Computed values

| Crystal | Space group | Case | Method | Remark | Result |
|---|---|---|---|---|---|
| rhombohedral CdZn$_4$S$_3$Te$_2$ | R3m | -1.5% biaxial strain in the (11-20) plane | DFT (r2SCAN) | - | lowest zone-center optical phonon frequency (negative if imaginary) 26.44 cm^-1 |
| trigonal CoPtW$_2$P$_4$ | P-3m1 | - | SevenNet-0 (machine-learned potential) | doubtful: it relaxed to a cell whose proportions differ from the given one's by over 8% | lowest zone-center optical phonon frequency (negative if imaginary) 51.90 cm^-1 |
| hexagonal RbCsY$_2$Se$_4$ | P-6m2 | - | DFT-PBEsol | - | lowest zone-center optical phonon frequency (negative if imaginary) 36.36 cm^-1; mean high-frequency relative permittivity 5.747; orientationally averaged refractive index in the long-wavelength limit 2.397; optical anisotropy Δn (n$_e$ − n$_o$) -0.238 |
| tetragonal SrCuIn$_2$Ge | I4mm | on the lattice of SrAuIn2Ge | DFT-PBEsol | - | lowest zone-center optical phonon frequency (negative if imaginary) 70.24 cm^-1 |
| B2 CoGa | Pm-3m | +1% uniaxial strain along [001] | hybrid DFT (HSE06) | - | lowest zone-center optical phonon frequency (negative if imaginary) 238.2 cm^-1 |
| monoclinic zinc molybdate | P2/c | -4.5% biaxial strain in the (100) plane | PET-OMat-S (machine-learned potential) | - | lowest zone-center optical phonon frequency (negative if imaginary) 104.9 cm^-1 |
| cubic W$_2$CrFe | Fm-3m | on the lattice of Ta2CrFe | DFT-PBEsol | - | lowest zone-center optical phonon frequency (negative if imaginary) 146.4 cm^-1 |
| monoclinic Mg$_2$ZnI$_6$ | C2/m | on the lattice of Mg2CdI6 | HSE06+D3 | - | lowest zone-center optical phonon frequency (negative if imaginary) 31.03 cm^-1 |